Calculated properties

K2CoO2 (space group Cmcm) was studied in r2SCAN+rVV10, where its net magnetic moment μ equals 0.00 μB per atom. Within r2SCAN meta-GGA, monoclinic K₃Ni₆Ge₂P₄ (space group Cm, No. 8) is found to have a net magnetic moment μ of 0.00 μB per atom. orthorhombic Lu₃Tl₅ (space group Cmcm, No. 63) was studied in r2SCAN meta-GGA, where its net magnetic moment μ equals 0.00 μB per atom. Within r2SCAN+U, Rb2Co3F12 (space group P-1) (remark: the magnetic order is undecided) is found to have a net magnetic moment μ of 0.00 μB per atom. Within r2SCAN meta-GGA, tetragonal SmHg₂Ga₂ (space group I4/mmm, No. 139) (remark: 4f moments left out) is found to have a net magnetic moment μ of 0.00 μB per atom. Within r2SCAN+U, monoclinic CsMoP₂O₇ (space group P2₁/c, No. 14) is found to have a net magnetic moment μ of 0.00 μB per atom. tetragonal Th₂Bi (space group I4/mmm, No. 139) was studied in r2SCAN+rVV10, where its net magnetic moment μ equals 0.00 μB per atom. orthorhombic U(PO₄)Cl (space group Cmcm, No. 63) was studied in r2SCAN+U (remark: the magnetic order is undecided), where its net magnetic moment μ equals 0.29 μB per atom. inverse spinel zinc orthostannate (space group Imma, No. 74) was studied in r2SCAN meta-GGA, where its net magnetic moment μ equals 0.00 μB per atom. Within r2SCAN meta-GGA, tetragonal NaSr₂LaSe₄ (space group I4/mmm, No. 139) is found to have a net magnetic moment μ of 0.00 μB per atom. hexagonal Rb₃TaTe₅ (space group P6₃/m, No. 176) was studied in r2SCAN meta-GGA, where its net magnetic moment μ equals 0.00 μB per atom. cubic MgRh₇H₂ (space group Fm3̄m, No. 225) was studied in r2SCAN meta-GGA, where its net magnetic moment μ equals 0.00 μB per atom. defect chalcopyrite zinc thiogallate was studied in r2SCAN meta-GGA, where its net magnetic moment μ equals 0.00 μB per atom. Within r2SCAN meta-GGA, Zn3WN4 (space group Pmn21) is found to have a net magnetic moment μ of 0.00 μB per atom. monoclinic Pb₂Pd(SeO₃)₂Cl₂ (space group P2₁/c, No. 14) was studied in r2SCAN meta-GGA, where its net magnetic moment μ equals 0.00 μB per atom. CaRu2B2 (space group P2/m) was studied in r2SCAN meta-GGA, where its net magnetic moment μ equals 0.00 μB per atom. tetragonal CrPtAu (space group P4mm, No. 99) was studied in DFT (PBE), where its net magnetic moment μ equals 0.00 μB per atom. Within r2SCAN meta-GGA, tetragonal Y₃Pt₄Si₄ (space group P4̄m2, No. 115) is found to have a net magnetic moment μ of 0.00 μB per atom. Within r2SCAN+U+rVV10, NaVF3 (space group R-3c) is found to have a net magnetic moment μ of 0.00 μB per atom. Within r2SCAN meta-GGA, 211 MAX phase Zr₂AlC is found to have a net magnetic moment μ of 0.00 μB per atom. Within r2SCAN meta-GGA, NaCr2O5 (space group C2/c) is found to have a net magnetic moment μ of 0.38 μB per atom. Within r2SCAN meta-GGA, Y2O(PO4)F (space group Cc) is found to have a net magnetic moment μ of 0.00 μB per atom. Within r2SCAN meta-GGA, KAgCaF6 (space group R-3) is found to have a net magnetic moment μ of 0.00 μB per atom. rock-salt mercury telluride was studied in r2SCAN+D4, where its net magnetic moment μ equals 0.00 μB per atom.